{"formula": "In₃TiZr₄(100) surface", "sg": "I4/mmm, no. 139", "case": "t_film = 10.8 Å", "xc": "DFT (LDA)", "remark": "doubtful: it includes the strain energy of another functional's geometry", "surface formation energy [J m⁻²]": 1.65}
{"formula": "Al4P2AsSb", "sg": "P3m1", "case": "(11-20) surface, 6.0 Å film", "xc": "r2SCAN+rVV10", "surface formation energy [J m⁻²]": 0.87}
{"formula": "AgSbSe(010) surface", "sg": "Pnma, no. 62", "case": "t_film = 6.4 Å", "xc": "DFT-r2SCAN", "surface formation energy [J m⁻²]": 0.26}
{"formula": "Rb2TlBr3", "sg": "Immm", "case": "(010) surface, 10.1 Å film", "xc": "MACE-MPA-0 (machine-learned potential)", "surface formation energy [J m⁻²]": 0.09}
{"formula": "ZrNH(110) surface", "sg": "F4̄3m, no. 216", "case": "t_film = 8.8 Å", "xc": "PET-MAD-S 1.6 (machine-learned potential)", "surface formation energy [J m⁻²]": 1.59}
{"formula": "Ag₃AsS₄(100) surface", "sg": "Pmn2₁, no. 31", "case": "t_film = 7.7 Å", "xc": "DFT (LDA)", "remark": "doubtful: it includes the strain energy of another functional's geometry", "surface formation energy [J m⁻²]": 0.40}
{"formula": "In₆AuPd₅(001) surface", "sg": "P2/m, no. 10", "case": "t_film = 7.0 Å", "xc": "DFT-HSE06", "remark": "doubtful: it includes the strain energy of another functional's geometry", "surface formation energy [J m⁻²]": 0.82}
{"formula": "NiNaO₂(100) surface", "sg": "Pmmn, no. 59", "case": "t_film = 8.4 Å", "xc": "DFT-HSE06", "remark": "doubtful: it includes the strain energy of another functional's geometry", "surface formation energy [J m⁻²]": 0.82}
{"formula": "AlCu₃Ni(112̄0) surface", "sg": "R3m, no. 160", "case": "t_film = 7.8 Å", "xc": "SevenNet-l3i5 (machine-learned potential)", "surface formation energy [J m⁻²]": 1.65}
{"formula": "Y2Ni2Ga", "sg": "Immm", "case": "(100) surface, 4.1 Å film", "xc": "MACE-MPA-0 (machine-learned potential)", "surface formation energy [J m⁻²]": 1.17}
{"formula": "PbAl2TiO6", "sg": "C2/c", "case": "(001) surface, 5.5 Å film", "xc": "MACE-MPA-0 (machine-learned potential)", "surface formation energy [J m⁻²]": 0.59}
{"formula": "Pt₅W(101̄0) surface", "sg": "R32, no. 155", "case": "t_film = 5.5 Å", "xc": "DFT-PBEsol", "surface formation energy [J m⁻²]": 2.48}
{"formula": "Ca₃N₂(112̄0) surface", "sg": "P3̄m1, no. 164", "case": "t_film = 11.5 Å", "xc": "DFT-PBEsol", "surface formation energy [J m⁻²]": 1.08}
{"formula": "AlRu₃Ta₂(101) surface", "sg": "P4/mmm, no. 123", "case": "t_film = 11.8 Å", "xc": "TM", "remark": "doubtful: it includes the strain energy of another functional's geometry", "surface formation energy [J m⁻²]": 3.46}
{"formula": "cubic K₂GeF₆(110) surface", "case": "t_film = 11.6 Å", "xc": "DFT-HSE06", "surface formation energy [J m⁻²]": 0.15}
{"formula": "Ba2TiSe4", "sg": "I4/mmm", "case": "(100) surface, 7.4 Å film", "xc": "optB88-vdW", "remark": "doubtful: it includes the strain energy of another functional's geometry", "surface formation energy [J m⁻²]": 0.59}